First-principles data

Compound, Space group, Case, Theory, Remark, Result
cubic AsTe, "Fm-3m, no. 225", +2.4% shear strain between [001] and [110], v2-sregTM, -, density of electronic states g(E) within roughly 0.2 eV on either side of the Fermi level 0.511 states/eV per atom; average Fermi velocity 15.22 10⁵ m/s
rhombohedral La4CuAg2In, "R-3m, no. 166", -, GGA-PBEsol, -, enthalpy of formation -0.3 eV atom⁻¹
cubic Y2Si2O7, "Fd-3m, no. 227", -, GGA-PBEsol, -, enthalpy of formation -3.3 eV atom⁻¹
cubic In2BiSe, "Fd-3m, no. 227", -, r²SCAN, -, average volume per atom 28 Å^3/atom
CrMoP2, P-6m2, P-6m2 order with 19% unlike pairs, OFR2, -, density of electronic states g(E) within roughly 0.4 eV on either side of the Fermi level 0.539 states/eV per atom
hexagonal PtCu6Pb, "P-6m2, no. 187", -, PET-OMat-S (machine-learned potential), without LO-TO splitting, highest phonon wavenumber at q = 0 (without LO–TO splitting) 209 cm⁻¹
monoclinic SnPTe3, "P21/m, no. 11", -, rev-vdW-DF2, -, enthalpy of formation 0.0 eV atom⁻¹
tetragonal CaLaCo4As4, "P4/mmm, no. 123", -, GGA-PBEsol, -, bulk elastic modulus 106 GPa
monoclinic Zr4N3, "C2/m, no. 12", -, HSE, -, density of electronic states g(E) within roughly 0.2 eV on either side of the Fermi level 0.302 states/eV per atom
hexagonal CaPt3Si2, "P6/mmm, no. 191", on the lattice of CaNi3Si2, HSE, -, density of electronic states g(E) within roughly 0.2 eV on either side of the Fermi level 0.227 states/eV per atom
Hf2ZrW3N6, P-62m, -, MS-B86bl, -, enthalpy of formation -0.7 eV atom⁻¹
Co5Cu2Al7, Cmmm, -, BEEF-vdW, -, magnetic moment per atom 0.1 μB per atom
Ag2HgGeSe4, Pmn21, +2% biaxial strain in the (001) plane, r²SCAN, -, longest Hg–X distance (X = first-shell neighbor) 2.758 Å; lattice strain perpendicular to the (001) planes -1.646 %
tetragonal ordered NbW0.8Mo0.2, "P4/mmm, no. 123", -, N12, -, average volume per atom 17 Å^3/atom
CsLiZrF6, P312, -, r²SCAN, -, average volume per atom 18 Å^3/atom
Co2Al2Cu, R3m, -, GGA-PBEsol, -, density of electronic states g(E) within roughly 0.2 eV on either side of the Fermi level 0.840 states/eV per atom; spin polarisation near the Fermi level -32.24 %; highest spin moment of any atom 1.053 Bohr magnetons
orthorhombic Ba2CdAs2, "Ibam, no. 72", -, PET-OMAD-S (machine-learned potential), -, wavenumber of the lowest-lying optical phonon at the Brillouin zone centre (negative if imaginary) 50.27 cm⁻¹
tetragonal CuAlSiTe4, "I-4, no. 82", -, MACE-MPA-0 (machine-learned potential), -, G_VRH 17.29 GPa; VRH-averaged elastic modulus E 44.16 GPa; second-order elastic constant C11 47.72 GPa; second-order elastic constant C12 19.20 GPa; second-order elastic constant C13 28.86 GPa; second-order elastic constant C33 50.67 GPa
rhombohedral Sr3Sb2O8, "R-3m, no. 166", -1% biaxial strain in the (0001) plane, r²SCAN, -, lattice strain perpendicular to the (0001) planes 0.613 %
orthorhombic InWN3, "Pmc21, no. 26", +3% biaxial strain in the (001) plane, GGA-PBEsol, -, lattice strain perpendicular to the (001) planes -3.003 %
triclinic Zn3GeO4, "P1, no. 1", -, r²SCAN, -, conduction-band effective mass 0.49 m_0
BaSrCa2As2O, I4mm, -, HSE, -, theoretical direct band gap 1.469 eV
orthorhombic Ca2MgCo2, "Immm, no. 71", on the lattice of Ca2MgRh2, r²SCAN, doubtful, bulk elastic modulus 47 GPa
tetragonal ordered HfSn0.5Ge0.5O4, "I-4m2, no. 119", -, GGA-PBEsol, -, theoretical direct band gap 3.189 eV
InGaBi2, P3m1, -, r²SCAN, without LO-TO splitting, highest phonon wavenumber at q = 0 (without LO–TO splitting) 176 cm⁻¹
orthorhombic CaSn2Te3, "Immm, no. 71", -, r²SCAN, -, reciprocal of the direction-averaged inverse hole effective mass 0.128 m_0; G_VRH 26.01 GPa; VRH-averaged elastic modulus E 64.87 GPa; Poisson's ratio (Voigt–Reuss–Hill average) 0.247; polycrystalline longitudinal elastic wave velocity vl 3.723 km/s
orthorhombic Ta6CrMo5, "Immm, no. 71", -, GGA-PBEsol, -, density of electronic states g(E) within roughly 0.4 eV on either side of the Fermi level 0.792 states/eV per atom; G_VRH 84.35 GPa; VRH-averaged elastic modulus E 226.9 GPa; Poisson's ratio (Voigt–Reuss–Hill average) 0.345; polycrystalline longitudinal elastic wave velocity vl 5.051 km/s; transverse acoustic velocity vT in polycrystalline form 2.457 km/s
monoclinic Ti6NbAl5, "P2/m, no. 10", -, GGA-PBEsol, -, theoretical band gap 0.0 eV
tetragonal CaHfPb2O6, "P4mm, no. 99", -, LDA+U, -, conduction-band effective mass 0.30 m_0
cubic YNiAu4, "F-43m, no. 216", -, GGA-PBEsol, -, average volume per atom 18 Å^3/atom
Ga4BPAs4, Imm2, -, r²SCAN, -, enthalpy of formation -0.3 eV atom⁻¹
tetragonal Pb2SnTiO6, "P4/mmm, no. 123", -, rSCAN, doubtful, conduction-band effective mass 0.76 m_0